With r²SCAN, we obtain for TmMn₂O₅ in Pbam a bulk modulus of 186 GPa.
With Boltzmann equation in the hybrid HSE06, we obtain for Sr₂Sn₃O₈ in P6₃mc a share of the lattice thermal conductivity that is tunnelling between modes at 300 K by the Boltzmann equation in HSE06 of 6.32 %, a ratio of the lattice thermal conductivity in HSE06 at 300 K in the best direction to that in the worst of 1.38, a lattice thermal conductivity in HSE06 at 300 K in the worst direction of 4.32 W/(m K), a mean width of the phonons, as a share of their frequency, in HSE06 at 300 K of 1.6 % and a mean lattice thermal conductivity at 300 K by the Boltzmann equation in HSE06 of 5.41 W/(m K).